{"compound": "Mg2Mn3O8", "space_group": "P63mc", "method": "HSE06", "formation energy [eV per atom]": -2.0}
{"compound": "Al4Pr3Si6", "space_group": "No. 164", "method": "r²SCAN", "formation energy [eV per atom]": -0.5}
{"compound": "Sc2GeSe4", "space_group": "No. 227", "method": "r2SCANh", "formation energy [eV per atom]": -1.4}
{"compound": "Sc21N13", "space_group": "No. 146", "system": "no spin", "method": "r²SCAN", "formation energy [eV per atom]": -1.6}
{"compound": "Mg4TeSe3", "space_group": "R3m", "method": "HSE06", "formation energy [eV per atom]": -1.3}
{"compound": "Au2Nb3", "space_group": "No. 139", "method": "r2SCAN+rVV10", "formation energy [eV per atom]": -0.2}
{"compound": "Rb3CoF6", "space_group": "Fm-3m", "method": "r2SCAN+rVV10", "formation energy [eV per atom]": -2.8}
{"compound": "Ti4HfN6", "space_group": "No. 63", "method": "r²SCAN", "formation energy [eV per atom]": -1.8}
{"compound": "Mn12Sm2P7", "space_group": "No. 174", "method": "r²SCAN", "formation energy [eV per atom]": -0.8}
{"compound": "WS7F48", "space_group": "Im-3m", "method": "r2SCAN+rVV10", "formation energy [eV per atom]": -2.1}
{"compound": "Ga3IrSr", "space_group": "No. 63", "method": "r²SCAN", "formation energy [eV per atom]": -0.6}
{"compound": "MoW2Ti3B4", "space_group": "No. 38", "method": "r²SCAN", "formation energy [eV per atom]": -0.7}
{"compound": "Mg2AuBS4", "space_group": "I-42m", "method": "HSE06", "formation energy [eV per atom]": -0.9}
{"compound": "Cu2SiTe2S", "space_group": "Cmc21", "method": "r²SCAN", "formation energy [eV per atom]": -0.2}
{"compound": "HfBa2O4", "space_group": "No. 139", "system": "no spin", "method": "r²SCAN", "formation energy [eV per atom]": -3.4}
{"compound": "Ga7La24SbO48", "space_group": "No. 8", "method": "PBEsol", "formation energy [eV per atom]": -3.1}